Computed values

MgMnSe2 [Cm] by r2SCAN meta-GGA (remark: not the ground state) -> net magnetic moment μ 1.25 μ_B/atom
Mn2NiAl3 [P4/mmm] by DFT-LDA -> net magnetic moment μ 0.67 μ_B/atom